Al on the Hf sublattice at the (011) twin boundary of monoclinic HfO2, charge -1e, solute coverage 1/1.13 nm⁻²; DD-PBE0 (remark: not checked against measurements; no finite-size charge correction; the two grains differ in potential); energy change on moving the solute from a substitutional site in bulk HfO2 to the most stable segregation site: -1.48 eV